Computed values

* the reaction Ni(EtCp)2(g) + 2 SiH4(g) → NiSi2(s) + 2 EtCpH(g) + 3 H2(g), EtCpH: 1-ethylcyclopentadiene: optB88-vdW//rev-vdW-DF2 (remark: this method missed its lab check, putting depositions too far uphill) reaction energy from total electronic energies -2.01 eV, reaction free energy at 200 °C with each gas at 1 bar -3.03 eV, reaction free energy at 300 °C with each gas at 1 bar -3.24 eV, reaction free energy at 400 °C with each gas at 1 bar -3.47 eV